First-principles data

1. 4H-SiC, Zn$_{\mathrm{C}}$, 4H polytype, hexagonal (h) C site, neutral, 2 unpaired electrons, 1e20 defects/cm³, 300 K, relaxation-time approximation: PBEsol (partly with r2SCAN force constants) + T-matrix and Boltzmann transport (remark: the same calculation in r2SCAN missed its lab check; leaves out scattering by the defect's spin or reorientation; may not be converged in the phonon mesh; from a small supercell, whose images affect the defect strongly; sensitive to a small gap between the defect's levels) phonon frequency (below which 50% of the heat is carried) 2.0 THz, phonon mean free path (below which 50% of the heat is carried) 980 nm